DFT results

Q: What does PBEsol give for OTi₃Zn₂(001) surface (P4₁32) (10.1-Å-thick slab)?
A: The density of states within about 0.2 eV of the Fermi level is 0.892 states/eV per atom.

Task: estimate the r2SCAN+SOC result for Y4GeBiSe2 (P2/m).
Answer: density of states within about 0.4 eV of the Fermi level 0.273 states/eV per atom

Q: What does HSE06 give for the (11-20) surface of Pt2NiAg (R-3m) (5.5 Å film)?
A: The calculated band gap is 0.00 eV.

Task: estimate the r2SCAN-L result for a neutral vacant Mg site in Al₃CoMg₂ (P6₃/mmc) (36 atoms per supercell).
Answer: density of states within about 0.4 eV of the Fermi level 0.539 states/eV per atom